DFT results

## Hf2ScCdN2 in #194, neutral N vacancy (V_N), N-rich conditions
r2SCAN results
ΔEf: 4.59 eV